DFT results

- MgZrH4 in R-3m, #166: r2SCAN meta-GGA lowest principal resistivity ρ_min at 300 K (phonon scattering only) 13.79 uOhm cm